Calculated properties

Crystal, System, Method, Remark, Result
gaseous SnMe(OMe)2, name: dimethoxo(methyl)tin, binary-encounter-Bethe (BEB) theory on Hartree-Fock orbitals with an ωB97M-V threshold, this method missed its lab check, peak total electron-impact ionization cross section 15.1 Å²
gaseous SnF4(thf), name: tetrafluoro(tetrahydrofuran)tin, binary-encounter-Bethe (BEB) theory on G0W0 levels//ωB97X-D3(BJ), this method missed its lab check, peak total electron-impact ionization cross section 19.0 Å²
gaseous SiMe(OMe), name: methoxo(methyl)silicon, binary-encounter-Bethe (BEB) theory on Hartree-Fock orbitals with an ωB97M-V threshold, this method missed its lab check, peak total electron-impact ionization cross section 10.6 Å²
gaseous CF3OCH3, name: methyl trifluoromethyl ether, binary-encounter-Bethe (BEB) theory on G0W0 levels//ωB97X-D3(BJ), this method missed its lab check, peak total electron-impact ionization cross section 9.12 Å²
gaseous CCl2BrI, name: bromodichloroiodomethane, binary-encounter-Bethe (BEB) theory on Hartree-Fock orbitals with an ωB97M-V threshold, this method missed its lab check, peak total electron-impact ionization cross section 16.3 Å²
gaseous Al(O2CH)3, name: tris(formato)aluminium, binary-encounter-Bethe (BEB) theory on Hartree-Fock orbitals with an ωB97M-V threshold, this method missed its lab check, peak total electron-impact ionization cross section 14.6 Å²
gaseous WCpH2, name: (cyclopentadienyl)dihydridotungsten, binary-encounter-Bethe (BEB) theory on G0W0 levels//ωB97X-D3(BJ), not checked against measurements; a ground state's spin is unsure, peak total electron-impact ionization cross section 18.9 Å²; electron energy at the peak of the ionization cross section 67 eV
gaseous GeBr4, name: germanium tetrabromide, binary-encounter-Bethe (BEB) theory on Hartree-Fock orbitals with an ωB97M-V threshold, this method missed its lab check, peak total electron-impact ionization cross section 18.1 Å²